MnZn (Pm-3m), (110) surface, 10.4 Å thick layer
functional: PBEsol
surface formation energy: 1.87 J/m2

ZrCuSi2 (P4/nmm)
functional: PBEsol
electronic density of states near the Fermi level (within about 0.4 eV): 0.394 states/eV per atom

HfNbS4, freestanding sheet
functional: PET-MAD-S 1.6 (machine-learned potential)
remark: doubtful: the cell and its end members may not have kept one structure
mixing energy relative to isostructural HfS2 and NbS2 sheets: 16.43 meV/atom

Ba2TiSnO6 (Fm-3m)
functional: PBEsol
ω_max(Γ) of the simulation cell: 750.9 cm⁻¹